PET-OMAD-S (machine-learned potential) gives AlCu2Ti [P63/mmc, hexagonal] a lowest zone-centre optic mode frequency (negative when imaginary) of 106.3 cm⁻¹.

PET-OMat-S (machine-learned potential) predicts that Al2TaTiC4 [C2/m, monoclinic] has a lowest zone-centre optic mode frequency (negative when imaginary) of 115.6 cm⁻¹.

PET-OMat-S (machine-learned potential) gives YZn2Ga [P63/mmc] a lowest zone-centre optic mode frequency (negative when imaginary) of 74.02 cm⁻¹.

PBEsol gives MgLaPd2Ge2 [P-3m1] a lowest zone-centre optic mode frequency (negative when imaginary) of 49.83 cm⁻¹.

PET-OMat-S (machine-learned potential) gives TiZrGe [I4/mmm, tetragonal] a lowest zone-centre optic mode frequency (negative when imaginary) of 116.7 cm⁻¹.

PBEsol gives HfTlS2F [P21/m, monoclinic] a lowest zone-centre optic mode frequency (negative when imaginary) of 28.50 cm⁻¹.

PET-OMat-S (machine-learned potential) predicts that CoPd2Ni5 [Immm] has a lowest zone-centre optic mode frequency (negative when imaginary) of 81.07 cm⁻¹.

MACE-MPA-0 (machine-learned potential) gives Sr2PtAl [R3m] a lowest zone-centre optic mode frequency (negative when imaginary) of 74.21 cm⁻¹.

PBEsol predicts that InNb4B2P [P-6m2, hexagonal] has a lowest zone-centre optic mode frequency (negative when imaginary) of 82.28 cm⁻¹.

PBEsol predicts that SnCdK2S4 [I-42m, tetragonal] has a lowest zone-centre optic mode frequency (negative when imaginary) of 66.81 cm⁻¹.

SevenNet-l3i5 (machine-learned potential) gives Al2Cs2P2S [C2/m, monoclinic] a lowest zone-centre optic mode frequency (negative when imaginary) of 44.98 cm⁻¹.

EAM (force field) gives PtMo2Ti3 [Cmmm, orthorhombic] a lowest zone-centre optic mode frequency (negative when imaginary) of 66.03 cm⁻¹.

PBEsol predicts that V2Ti [P63/mmc, hexagonal] has a lowest zone-centre optic mode frequency (negative when imaginary) of 39.59 cm⁻¹.

PBEsol gives Pd4SrSi2 [P42/mnm, tetragonal] a lowest zone-centre optic mode frequency (negative when imaginary) of 83.40 cm⁻¹.

EAM (force field) gives TaW4Mo [P21/m] a lowest zone-centre optic mode frequency (negative when imaginary) of 98.96 cm⁻¹.

PET-OMat-S (machine-learned potential) predicts that TiTaWAl [F-43m] has a lowest zone-centre optic mode frequency (negative when imaginary) of 137.5 cm⁻¹.

PBEsol predicts that SnNiCoZr [F-43m, cubic] has a lowest zone-centre optic mode frequency (negative when imaginary) of 70.18 cm⁻¹.

PET-OMAD-S (machine-learned potential) predicts that W2B3 [Imm2, orthorhombic] has a lowest zone-centre optic mode frequency (negative when imaginary) of 142.2 cm⁻¹.

PBEsol gives In3Pd2Ca2 [C2/m, monoclinic] a lowest zone-centre optic mode frequency (negative when imaginary) of 68.07 cm⁻¹.

PET-OMat-S (machine-learned potential) predicts that CoZrHfSi2 [C2/m, monoclinic] has a lowest zone-centre optic mode frequency (negative when imaginary) of 98.81 cm⁻¹.

rVV10 predicts that CrV2S6 [C2/m, monoclinic] has a lowest zone-centre optic mode frequency (negative when imaginary) of -73.64 cm⁻¹.

PBEsol gives K2RbCs3Sb2 [P3m1, trigonal] a lowest zone-centre optic mode frequency (negative when imaginary) of 30.40 cm⁻¹.

PET-OMat-S (machine-learned potential) gives GaZnAu4Sc2 [R-3m, rhombohedral] a lowest zone-centre optic mode frequency (negative when imaginary) of 36.84 cm⁻¹.

PET-OMat-S (machine-learned potential) predicts that V2Se3 [P21/m, monoclinic] has a lowest zone-centre optic mode frequency (negative when imaginary) of 83.14 cm⁻¹.

PBEsol gives NaPoSe2 [I41/amd, tetragonal] a lowest zone-centre optic mode frequency (negative when imaginary) of 47.45 cm⁻¹.

MACE-MPA-0 (machine-learned potential) predicts that La3MnGa3Ge2 [P-62m] (remark: not the ground state) has a lowest zone-centre optic mode frequency (negative when imaginary) of 56.57 cm⁻¹.

PBEsol gives CoNi3 [Imm2] a lowest zone-centre optic mode frequency (negative when imaginary) of 151.8 cm⁻¹.

PET-MAD-S 1.6 (machine-learned potential) gives SnPb3MgS5 [R3m, rhombohedral] a lowest zone-centre optic mode frequency (negative when imaginary) of 33.15 cm⁻¹.

PET-OMAD-S (machine-learned potential) predicts that AuCaAs [P63mc, hexagonal] has a lowest zone-centre optic mode frequency (negative when imaginary) of 29.39 cm⁻¹.

PBEsol gives CsMnInCl6 [P312] a lowest zone-centre optic mode frequency (negative when imaginary) of 45.32 cm⁻¹.

PET-OMat-S (machine-learned potential) gives SnFeMn2 [F-43m, cubic] a lowest zone-centre optic mode frequency (negative when imaginary) of 189.6 cm⁻¹.

MACE-MPA-0 (machine-learned potential) predicts that CoMoTa2 [P4/mmm, tetragonal] has a lowest zone-centre optic mode frequency (negative when imaginary) of 77.39 cm⁻¹.